intermetallic Y₃Zn₁₁ (Immm), relaxed using the r2SCAN functional, a the shortest axis and c the longest by r²SCAN => specific Sharvin conductance, (111) plane 0.539 ×10¹⁵ S/m²
splitting of adsorbed C2 into 2 adsorbed carbon atoms on the silicon-terminated (10-12) face of TaSi₂ by RPBE//rev-vdW-DF2 (remark: not checked against measurements; the surface itself rearranges) => energy change of the surface reaction, each species adsorbed on its own 0.61 eV
H₂* dissociation to 2 H* on the Ru(0001) surface covered with 1.3 EtCp per nm², 1.59 nm² surface supercell by rev-vdW-DF2 (remark: this method missed its lab check on clean surfaces' barriers) => transition-state energy relative to the separately adsorbed products 0.70 eV, ETS − E(gas-phase reactant) -0.44 eV
one Li atom on free-standing monolayer h-BN with a four-atom hole (one N and its three neighbours) whose 6 rim atoms are replaced by O, where it lands, in a periodic sheet of 68 atoms by HSE06+rVV10 on r2SCAN+rVV10 geometries => HOMO level, with the atom-side vacuum level as zero -1.92 eV, lowest unoccupied level relative to vacuum on the atom side -1.61 eV
pair of neutral B and W atoms in vacuum, lowest state found, E(AB) − E(A) − E(B) by scalar-relativistic r2SCAN (remark: not checked against measurements) => energy relative to the separated atoms at R = 0.45 Å 790.9 eV, energy relative to the separated atoms at R = 0.5 Å 575.9 eV, energy relative to the separated atoms at R = 0.6 Å 322.8 eV
a-InGaZnO (In:Ga:Zn = 4:1:1), O atom (neighbours Zn at 1.93 Å (which has 4 O), Zn at 1.94 Å (4 O), In at 2.08 Å (5 O), In at 2.37 Å (6 O)), defect-free quenched configuration #1, spectral broadening 1 eV, measured ZnO peak used as the energy calibration standard by LAK with a full core hole on r2SCAN geometries (remark: not checked against measurements; a learned potential made the glass) => absolute height of the 1st of 2 peaks in the oxygen K-edge absorption spectrum 1.01 Mb, O K-edge XANES peak height (absolute cross section, 2nd of 2 peaks) 0.89 Mb
amorphous InGaZnO4, Ga atom (bonded to 6 O; 3.79 Å from the defect) at interstitial H (charge +1; as a hydroxyl; nearest metals Ga at 2.4 Å, Zn at 2.4 Å, Zn at 2.5 Å, Zn at 2.8 Å and Ga at 2.9 Å) by HSE06 on r2SCAN geometries (remark: such values missed their lab check; a learned potential made the glass) => ⁷¹Ga C_Q 12.3 MHz
the gas-phase reaction SiMe2(OMe)2 + NH3 → SiMe2(NH2)(OMe) + MeOH by PBE0-D3(BJ) => magnitude of the imaginary vibrational frequency at the first-order saddle point 931 1/cm, internuclear distance of the partially broken N-H bond in the activated complex 1.202 angstrom, internuclear distance of the partially broken Si-O bond in the activated complex 2.106 angstrom, forming O-H bond length in the transition state 1.270 angstrom, forming Si-N bond length in the transition state 1.859 angstrom
β-Si₃N₄(0001) (NH₂: 6.0 nm⁻², NH: 6.0 nm⁻²), band of the antisymmetric C-H stretch of CH3 bonded to O (5 modes per cell) at the reacting site after the step N-H* + Hf(OMe)4 → N-Hf(OMe)3* + MeOH, 1.5 nm² supercell by GGA-PBEsol (remark: such values missed their lab check in r2SCAN+rVV10; the product may have lower forms) => intensity-weighted average harmonic wavenumber 2917 1/cm
free-standing (101) slab of tetragonal (P42/nmc) ZrO₂ with 2 cation layers, Miller indices referred to a 3.6 × 3.6 × 5.2 Å cell, 4 H₂O adsorbed per 45 Å² surface cell on each side by HSE06 on r2SCAN+rVV10 geometries (remark: this method missed its lab check; sensitive to the arrangement of H; the k-mesh can miss a band edge) => IE from the bulk valence band edge (two-face mean) 6.73 eV
a-SiO₂ with 4.1 OH/nm², reaction O-H* + O-Mg(C5H5)* → (O)2Mg* + CpH (later ligand exchange; following O-H* + MgCp2 → O-Mg(C5H5)* + CpH; the grafted Mg is bonded to one O and one OH of the surface), surface cell area 1.45 nm² by HSE06-D3(BJ)//r2SCAN+rVV10 (remark: r2SCAN+rVV10 missed its lab check on barriers; one patch of a glass that a learned potential made) => activation energy 0.69 eV, reverse activation energy from the adsorbed products 0.46 eV, maximum uphill energy along the full pathway through desorption, from any state to any later one 1.58 eV
reactant complex of the gas-phase reaction Al(CH3CH(CH3)O)(CH3)2 + Si(OCH3)(OSiH3)3 → Al(CH3CH(CH3)O)(CH3O)(CH3) + Si(CH3)(OSiH3)3, singlet; second reactant: a molecular model of a methoxy group; surface modeled: silica by r2SCAN-D4//ωB97X-D3(BJ) (remark: not checked against measurements) => H_rel (298 K, separated reactants as zero) -97.0 kJ mol⁻¹
aqueous oxidation of the Si-H bond of Si(SiH3)2F-H (a cluster model of silicon) by H2O2 with HF, microsolvated by 3 additional waters, 1 M etchant with its components preassociated, oxidation in a single step by ωB97M-V/C-PCM//B3LYP-D4 (remark: this method missed its lab check) => Gibbs free energy of the reactant complex relative to the separated reactants at 25 °C 23.5 kJ mol⁻¹, ΔG‡ vs separated reactants (Si–O and H–O formation, Si–H and O–O cleavage, transfer of 4 H, 25 °C) 109.3 kJ mol⁻¹, relative Gibbs energy of the post-reaction complex (25 °C, separated reactants as zero) -423.3 kJ mol⁻¹
BN (F-43m), interstitial H atom (Hᵢ), charge +1, Cs symmetry, atom: the defect's H, with 1 N and 1 B as neighbours by r²SCAN => Einstein wavenumber ν̃_E in the stiffest direction with the remaining atoms held fixed 3424 1/cm, second-highest vibrational wavenumber from the single-atom partial Hessian (all other atoms frozen) 1356 1/cm, lowest principal Einstein frequency of the atom with the rest of the lattice held fixed 728 1/cm
amorphous In-Ga-Zn oxide (In:Ga:Zn = 1:3:2), O atom (bonded to 1 In and 2 Ga at 1.91 to 2.09 Å), defect-free, quenched sample 3 by LAK on r2SCAN geometries (remark: such values missed their lab check; a learned potential made the glass) => NQCC C_Q for ¹⁷O 4.52 MHz
the gas-phase dissociative electron attachment e⁻ + GeMe(NMe2) → Ge(NMe2) + CH3⁻ by PBE0-D3(BJ)//ωB97X-D3(BJ) (remark: not checked against measurements) => thermochemical threshold at 0 K 2.72 eV
CH3CH(CH3)NCHCHNC(CH2)CH3 adsorbed on Al/Co-terminated CoAl(110) by rev-vdW-DF2 => largest C-C bond length inside the adsorbate 1.53 angstrom, longest intra-adsorbate C-N bond length 1.50 angstrom
pair of neutral He and As atoms in vacuum, lowest-energy electronic state found by scalar-relativistic r2SCAN => energy of the highest occupied orbital at an internuclear distance of 0.07 Å -7.43 eV, energy of the highest occupied orbital at an internuclear distance of 0.1 Å -7.38 eV, energy of the highest occupied orbital at an internuclear distance of 0.125 Å -7.29 eV, energy of the highest occupied orbital at an internuclear distance of 0.15 Å -7.18 eV, energy of the highest occupied orbital at an internuclear distance of 0.2 Å -7.02 eV, energy of the highest occupied orbital at an internuclear distance of 0.25 Å -6.96 eV
intermediate in the gas-phase ligand-exchange reaction MoO₂Br₂ + AlH(CH₃)₂ → MoH(O)₂Br + Al(CH₃)₂Br, singlet state, after bond formation but before bond cleavage by ωB97X-D3(BJ) => Mo-Br internuclear distance for the bond broken in going from reactants to products 2.64 angstrom, Mo-Br Mayer bond order (bond broken by the reaction) 0.62, Al-H internuclear distance for the bond broken in going from reactants to products 1.73 angstrom, Al-H Mayer bond order (bond broken by the reaction) 0.34, Mo-H bond distance (bond that forms during the reaction) 1.80 angstrom, Mayer bond order for the molybdenum–hydrogen bond established in the course of the reaction 0.54
hydroxylated (010) surface of β-Ga₂O₃ with terminal and bridging OH densities of 5.8 and 5.8 nm⁻² respectively, band of the antisymmetric Ga-O stretch of OH bonded to two Ga (mixed with the skeletal bend at OH bonded to two Ga; Ga-O stretch of OH bonded to Ga; 8 modes per cell), 1.4 nm² supercell by r2SCAN+rVV10 => mean length of the bonds involved in the stretch 1.895 angstrom
electron-impact fragmentation of CoI(CO)₃ gas into the anion CoI(CO)₂⁻ and the cation CO⁺ by B2GP-PLYP-D3(BJ)//ωB97X-D3(BJ) (remark: not checked against measurements; a ground state's spin is unsure) => thermochemical threshold at 0 K 13.64 eV
dissociation of adsorbed Al(C₂H₅)₃I into Al(C₂H₅)₃* and I* on Al-terminated θ-CuAl₂(001) by RPBE//rev-vdW-DF2 (remark: this method puts whole depositions too far uphill) => energy change of the surface reaction, each species adsorbed on its own 0.07 eV
Mg-on-Li substitutional defect at the 180° ferroelectric domain wall parallel to (11-20) in R3c LiNbO₃, Y wall, defect charge +1, fractional position (0.25, 0.25, 0.25) in the non-polar parent's rhombohedral cell, areal density one defect per 82 Å² by r2SCAN+rVV10 => shortest bond distance around Mg at the energetically preferred domain-wall site 2.01 angstrom, Mg Bader charge at the energetically favoured wall site 1.76 e, d_min(Mg) in the preferred domain 2.02 angstrom, QB(Mg), lower-energy domain 1.76 e
wurtzite CdS (P6₃mc), Sb substitutional on S (SbS) by DD-RSH-CAM => Sb–Cd nearest-neighbour bond length for charge -1 2.69 angstrom, displacement of Sb from the lattice site in charge state -1 0.02 angstrom